{"compound": "InGaAl2O6", "space_group": "Cm", "method": "LAK", "hole effective mass (harmonic mean over directions) [m₀]": 2.901}
{"compound": "La4AgAuCu2Se8", "space_group": "P2", "method": "BLYP", "hole effective mass (harmonic mean over directions) [m₀]": 0.906}
{"compound": "ordered Sn0.5Ge0.5Al0.5In0.5O3", "space_group": "R3", "method": "DFT (PBE)", "hole effective mass (harmonic mean over directions) [m₀]": 1.519, "energy relative to the composition-weighted average of SnIn2GeO6 and SnAl2GeO6 in their R3 forms [meV per atom]": -23.82}
{"compound": "Na3LiCu4O4", "space_group": "Imm2", "method": "PBEsol+U", "remark": "doubtful", "hole effective mass (harmonic mean over directions) [m₀]": 4.787}